Within HSE06 on r2SCAN geometries, an O atom (bonded to 2 In and 2 Zn; 3.24 Å from the defect) at interstitial H (charge -1; as H on metal; nearest metals Ga at 1.5 Å, Zn at 2.5 Å, In at 2.6 Å, Zn at 2.9 Å and In at 3.3 Å) in amorphous phase of InGaZnO4 (270 K/ps quench) (remark: such values missed their lab check; a learned potential made the glass; usually not the lowest form at this charge; the sign means little, as η is near 1) is found to have a quadrupole coupling C_Q of ¹⁷O of 2.28 MHz.